First-principles data

Q: What does DFT-r2SCAN give for Pd diffusion along the coincidence interface of Ir(111) with Ti-terminated TiN(111) (matched at 16:13 surface cells, rotated by 13.9°, TiN strained by 0.8% and 0.8%) (remark: this method missed its lab check; an idealized interface; metastable, as the host can rebuild around the defect)?
A: The Em(Pd_Ir–V_Ir) along [1̄01] is 2.50 eV and the Em(Pd_Ir–V_Ir) along [12̄1] is 2.50 eV.